When CaSrSeS (space group R3m, #160) is calculated with r2SCAN+rVV10 and r2SCAN (remark: signs depend on the cell's orientation), the e15 is 0.04 C/m², the e22 is -0.04 C/m², the e31 is 0.03 C/m² and the e33 is 0.00 C/m².
We ran r²SCAN on Ag2BaSiSeS3 (space group P1, #1) (remark: signs depend on the cell's orientation) and found that its e11 is 0.16 C/m², its e12 is -0.03 C/m², its e13 is 0.12 C/m², its e14 is 0.04 C/m², its e15 is 0.01 C/m² and its e16 is 0.01 C/m².
When LaMgAuP2 (space group P3m1) is calculated with r²SCAN (remark: signs depend on the cell's orientation), the e15 is -0.49 C/m², the e22 is 0.19 C/m², the e31 is 0.11 C/m² and the e33 is 1.10 C/m².
When MoZnMg2O6 (space group R3, #146) is calculated with r²SCAN (remark: signs depend on the cell's orientation), the e11 is -0.46 C/m², the e14 is 0.53 C/m², the e15 is -0.80 C/m², the e22 is -0.13 C/m², the e31 is -1.54 C/m² and the e33 is -2.81 C/m².
We ran r2SCAN+rVV10 and r2SCAN on Al2SbP (space group P-4m2) (remark: signs depend on the cell's orientation) and found that its e15 is -0.07 C/m² and its e31 is -0.06 C/m².
We ran r2SCAN+U and HSE06 on Co2ScSnO6 (space group R3) (remark: signs depend on the cell's orientation) and found that its e11 is 0.01 C/m², its e14 is -0.06 C/m², its e15 is 0.07 C/m², its e22 is 0.32 C/m², its e31 is -0.41 C/m² and its e33 is -1.04 C/m².
When GeSe2 (space group Fdd2, #43) is calculated with r2SCAN+rVV10 and r2SCAN (remark: signs depend on the cell's orientation), the e15 is 0.08 C/m², the e24 is 0.05 C/m², the e31 is 0.17 C/m², the e32 is -0.06 C/m² and the e33 is 0.06 C/m².
We ran r2SCAN and HSE06 on Mg2CuTeO6 (space group P1, #1) (remark: signs depend on the cell's orientation) and found that its e11 is 0.26 C/m², its e12 is 0.03 C/m², its e13 is 0.13 C/m², its e14 is -0.19 C/m², its e15 is 0.00 C/m² and its e16 is -0.15 C/m².
We ran r²SCAN on InZnPS (space group R3m, #160) (remark: signs depend on the cell's orientation) and found that its e15 is 0.01 C/m², its e22 is 0.05 C/m², its e31 is 0.07 C/m² and its e33 is 0.11 C/m².
When ZrSrSi2O7 (space group C2, #5) is calculated with r²SCAN (remark: signs depend on the cell's orientation), the e14 is 0.47 C/m², the e16 is 0.55 C/m², the e21 is -0.01 C/m², the e22 is -0.18 C/m², the e23 is -0.29 C/m² and the e25 is 0.02 C/m².
When CuAlGeS4 (space group I-4) is calculated with r²SCAN (remark: signs depend on the cell's orientation), the e14 is 0.11 C/m², the e15 is 0.03 C/m², the e31 is -0.03 C/m² and the e36 is 0.13 C/m².
We ran r²SCAN on Y3La5O12 (space group I2_12_12_1, #24) (remark: signs depend on the cell's orientation) and found that its e14 is -0.02 C/m², its e25 is -0.02 C/m² and its e36 is -0.06 C/m².
When CdMgSe2 (space group P3m1, #156) is calculated with r2SCAN+rVV10 and r2SCAN (remark: signs depend on the cell's orientation), the e15 is 0.15 C/m², the e22 is -0.02 C/m², the e31 is 0.19 C/m² and the e33 is -0.38 C/m².
When CaMnTi2O6 (space group P42mc) is calculated with r2SCAN+U and HSE06 (remark: signs depend on the cell's orientation), the e15 is 0.47 C/m², the e31 is 0.15 C/m² and the e33 is 4.73 C/m².
We ran r2SCAN+rVV10 and r2SCAN on Ga2Te5 (space group Cc) (remark: signs depend on the cell's orientation) and found that its e31 is -0.03 C/m², its e32 is -0.02 C/m², its e33 is -0.14 C/m² and its e35 is 0.00 C/m².
When As2Te2O9 (space group Cc, #9) is calculated with r²SCAN (remark: signs depend on the cell's orientation), the e31 is -0.01 C/m², the e32 is -0.28 C/m², the e33 is 0.37 C/m² and the e35 is -0.17 C/m².
We ran r2SCAN+U and HSE06 on CrLiP2O7 (space group P2_1, #4) (remark: signs depend on the cell's orientation) and found that its e34 is 0.20 C/m² and its e36 is -0.03 C/m².
We ran r2SCAN and HSE06 on AlCdGd3S7 (space group P6_3, #173) (remark: signs depend on the cell's orientation) and found that its e14 is 0.07 C/m², its e15 is 0.05 C/m², its e31 is -0.21 C/m² and its e33 is -1.04 C/m².
We ran r²SCAN on V2O5 (space group Cc, #9) (remark: signs depend on the cell's orientation) and found that its e11 is -0.51 C/m², its e12 is -0.07 C/m², its e13 is -0.09 C/m², its e15 is -0.16 C/m², its e24 is -0.01 C/m² and its e26 is -0.22 C/m².
We ran r²SCAN on ZrZnSr2S5 (space group Cmc2_1, #36) (remark: signs depend on the cell's orientation) and found that its e15 is 0.07 C/m², its e24 is -0.06 C/m², its e31 is 0.13 C/m², its e32 is 0.27 C/m² and its e33 is 0.46 C/m².
When Ni3FeSe4 (space group P-43m) is calculated with r2SCAN+U and HSE06 (remark: signs depend on the cell's orientation), the e31 is -0.10 C/m², the e32 is -0.03 C/m², the e33 is 0.01 C/m², the e34 is 0.00 C/m², the e35 is 0.00 C/m² and the e36 is 0.14 C/m².
We ran r2SCAN+U and HSE06 on SnTiMn2O6 (space group R3, #146) (remark: signs depend on the cell's orientation) and found that its e11 is 0.27 C/m², its e14 is 0.03 C/m², its e15 is 0.63 C/m², its e22 is 0.44 C/m², its e31 is 0.36 C/m² and its e33 is 1.55 C/m².
When MgFeTeO6 (space group P312) is calculated with r2SCAN+U and HSE06 (remark: signs depend on the cell's orientation), the e14 is 0.16 C/m² and the e22 is -0.43 C/m².
We ran r²SCAN on Ho(CH3ON)2(HCO2)3 (space group C2, #5) (remark: signs depend on the cell's orientation) and found that its e14 is -0.06 C/m², its e16 is 0.01 C/m², its e21 is -0.13 C/m², its e22 is -0.22 C/m², its e23 is -0.07 C/m² and its e25 is -0.09 C/m².
We ran r²SCAN on SnZn2SiAs4 (space group I-42m, #121) (remark: signs depend on the cell's orientation) and found that its e14 is 0.10 C/m² and its e36 is -0.04 C/m².
We ran r²SCAN on Ga6Ca5O14 (space group Cmc2_1, #36) (remark: signs depend on the cell's orientation) and found that its e15 is -0.03 C/m², its e24 is -0.10 C/m², its e31 is 0.11 C/m², its e32 is -0.09 C/m² and its e33 is 0.03 C/m².
We ran r2SCAN+U and HSE06 on Mn2MgGe4O12 (space group C2, #5) (remark: signs depend on the cell's orientation) and found that its e14 is 0.01 C/m², its e16 is 0.13 C/m², its e21 is 0.50 C/m², its e22 is 0.36 C/m², its e23 is -0.07 C/m² and its e25 is -0.12 C/m².
We ran r²SCAN on huntite-type YSc3B4O12 (remark: signs depend on the cell's orientation) and found that its e11 is 0.61 C/m² and its e14 is -0.32 C/m².
We ran r2SCAN and HSE06 on Gd3CuGeS7 (space group P63) (remark: signs depend on the cell's orientation) and found that its e14 is 0.07 C/m², its e15 is 0.24 C/m², its e31 is 0.41 C/m² and its e33 is -1.67 C/m².
When stillwellite-type BaBAsO5 is calculated with r²SCAN (remark: signs depend on the cell's orientation), the e11 is 0.15 C/m² and the e14 is -0.11 C/m².
We ran PBEsol+U on Eu2GeSe4 (space group P2_1, #4) (remark: signs depend on the cell's orientation) and found that its e14 is 0.01 C/m², its e16 is -0.07 C/m², its e21 is -0.10 C/m², its e22 is -0.62 C/m², its e23 is -0.06 C/m² and its e25 is 0.05 C/m².
When AlYCO (space group P6_3mc, #186) is calculated with r²SCAN (remark: signs depend on the cell's orientation), the e15 is -0.19 C/m², the e31 is -0.49 C/m² and the e33 is 1.98 C/m².